Simulation summary

Within RPBE//rev-vdW-DF2, Ir(CF3C(O)CC(CF3)O) adsorbed on Ir(100) (remark: the same calculation in rev-vdW-DF2 missed its lab check) is found to have a reaction energy of formation from solid iridium and the gases H2O, CH4, HF and H2 of 12.34 eV.
adsorbed OH on the Al-terminated ZrAl3(110) slab in the D0₂₃ structure was studied in rev-vdW-DF2 (remark: this method missed its lab check), where its formation energy with H2O(g) and H2(g) as reference states equals -1.68 eV.
Within optB88-vdW//rev-vdW-DF2, CHCHNCH surface species on a NiAl(100) slab with aluminum termination (remark: the same calculation in rev-vdW-DF2 missed its lab check) is found to have a ΔE_form with CH4, NH3 and H2 gases as the energy reference of 2.58 eV.
Within optB88-vdW//rev-vdW-DF2, CH on C-precovered Rh(211) (5.6 C/nm²) (surface cell area 1.07 nm²) (remark: the same calculation in rev-vdW-DF2 missed its lab check on clean surfaces; the layer rearranges into a lower form than its reference) is found to have a formation energy with CH4(g) and H2(g) as reference states of 0.77 eV and a change in adsorption energy relative to the clean surface (positive = weaker binding) of 0.12 eV.
Within HISS, interstitial O near the interface of amorphous ZrO2 on amorphous Al2O3 (4.3 Å into the amorphous ZrO2 from interface 1, bonded to 1 O + 2 Zr at charge +2, bonded to 3 Zr at charge -2, Fermi level at the VBM of amorphous ZrO2, against O2 molecules) (remark: one site in one model; not checked against measurements) is found to have an E_f (q = 0) of 0.44 eV and an E_f (q = -1) of 3.64 eV.
HCOO on Ru(0001) with 5.9 preadsorbed CO per nm² (surface cell area 1.02 nm²) was studied in RPBE//rev-vdW-DF2 (remark: the same calculation in rev-vdW-DF2 missed its lab check on clean surfaces), where its ΔE_form with H2O, CH4 and H2 gases as the energy reference equals 1.89 eV and its change in adsorption energy relative to the clean surface (positive = weaker binding) equals 0.33 eV.
CHOH on Cl-precovered Mo(321) (7.2 Cl/nm²) (surface cell area 1.11 nm²) was studied in rev-vdW-DF2 (remark: this method missed its lab check on clean surfaces), where its ΔE_form with CH4, H2O and H2 gases as the energy reference equals 1.27 eV and its change in adsorption energy relative to the clean surface (positive = weaker binding) equals 0.36 eV.
Within rev-vdW-DF2, SiH3SiH2SiH2 adsorbed on Si-terminated tetragonal MoSi2(112) precovered with 5.6 I per nm² (1.24 nm² cell) (remark: this method missed its lab check on clean surfaces; the surface itself rearranges; the layer rearranges into a higher form than its reference, and a lower one may exist; the search may have missed a lower arrangement of the layer) is found to have a formation energy with SiH4(g) and H2(g) as reference states of -0.08 eV and a change in adsorption energy relative to the clean surface (positive = weaker binding) of 0.95 eV.